Calculated properties

compound; system; theory; remark; result
antipolar Pbca HfO2 (211) slab in vacuum (3 cation layers); bare slab, Miller indices for a 10.0 × 5.2 × 5.0 Å cell; r2SCAN+rVV10; not checked against measurements; "longitudinal surface stress along the 7.25 Å edge of the surface cell (negative if compressive) 3.91 N/m; surface stress f_⊥ (perpendicular to the 7.25 Å cell edge, positive for tension) 4.08 N/m; absolute in-plane shear surface stress parallel to the 7.25 Å cell edge 0.15 N/m"
a-SiO2 surface at a coverage of 4.1 Si-CH3 nm⁻²; etch step (*O)3Si(CH3) + HF(g) + H2O(g) → (*O)2SiF(CH3) + *OH + H2O(g) (HF breaking the Si-O back bond, with H2O as the proton's relay), four-coordinate Si site, Si-O = 1.62/1.64/1.67 Å and Si-C = 1.85 Å in the initial state, 1.62 Å bond dissociates, 1.45 nm² periodic cell; r2SCAN+rVV10; "may include the release of crowding strain; one patch of a glass that a learned potential made; one site of one small amorphous model"; "r(Si–F) (newly formed bond, product) 1.59 angstrom; r(O–H) (newly formed bond, product) 0.96 angstrom"
SiH3SiHSiH3(ads) → SiH3SiH(ads) + SiH3(ads) on mixed-terminated (Ni/Si) NiSi(111); -; r2SCAN+rVV10//rev-vdW-DF2; "the same calculation in rev-vdW-DF2 missed its lab check; an earlier saddle may be higher"; E_a from the adsorbed reactant 0.50 eV
amorphous In-Ga-Zn oxide (In:Ga:Zn = 2:1:3); "O atom (bonded to 1 Ga and 3 Zn; 2.99 Å from the defect) at an O vacancy (charge 0; the missing O was bonded to 1 In, 1 Ga and 2 Zn; nearest metals Ga at 1.7 Å, In at 1.9 Å, Zn at 2.0 Å, Zn at 2.6 Å and Ga at 2.8 Å)"; LAK on r2SCAN geometries; "such values missed their lab check; a learned potential made the glass; it may ionize in a larger cell; the sign means little, as η is near 1"; ¹⁷O quadrupole coupling constant (C_Q) 1.71 MHz
amorphous TiO2 with 4.1 OH per nm²; "reaction C5H13O3Si* + H2 → C5H14O3Si + H* at a full inhibitor layer of trimethoxy(propyl)silane (bound by Si(nPr)(OMe)3 + H* → SiC5H13O2* + CH4O; 2.0 per nm²), 1.46 nm² cell"; rev-vdW-DF2//r2SCAN+rVV10; "r2SCAN+rVV10 missed its lab check on layers' densities and losses; one patch of a glass that a learned potential made"; "reaction barrier from the adsorbed state 1.85 eV; energy of the transition state with respect to the separated reactants 1.78 eV; ΔE, separated reactants → adsorbed products 1.58 eV; reaction energy between isolated reactants and isolated products 2.53 eV; energy of desorption of the volatile product 0.95 eV"
low-density amorphous structure of InGaZnO4 at 5.24 grams per cubic centimetre; "Zn atom (bonded to 4 O; to 5 O without the defect; 3.69 Å from the defect) at interstitial H (charge +1; as a hydroxyl; nearest metals In at 2.4 Å, In at 2.6 Å, Ga at 2.9 Å, Ga at 3.0 Å and Zn at 3.2 Å)"; r²SCAN; "such values missed their lab check; a learned potential made the glass"; "QCC C_Q for Zn-67 15.3 MHz; quadrupole asymmetry parameter η 0.76"
clean RuAl(110); "surface Ru atom (bonded to H, 6 Al and 4 Ru, and to Al of the adsorbate; 0.1 Å above the adsorbate-free surface's top heavy atom; one of 2 alike) beside intact adsorbed AlH3(NMe3), adsorbed at a surface density of 1.00 × 10¹⁴ per cm²"; RPBE ΔSCF on r2SCAN+rVV10 geometries; "its lab check passed, but had no case like this; partly dissociated, with a bond stretched by over 18%"; ΔE_B(Ru 3d5/2) relative to the substrate line 0.29 eV
gaseous NH2I; name: iodoamine; ωB97X-D3(BJ); -; "harmonic frequency ω_1 (of 6 modes, lowest first) 586 1/cm; harmonic frequency ω_2 (of 6 modes, lowest first) 936 1/cm; harmonic frequency ω_3 (of 6 modes, lowest first) 1066 1/cm; harmonic frequency ω_4 (of 6 modes, lowest first) 1594 1/cm; harmonic frequency ω_5 (of 6 modes, lowest first) 3514 1/cm; harmonic frequency ω_6 (of 6 modes, lowest first) 3605 1/cm"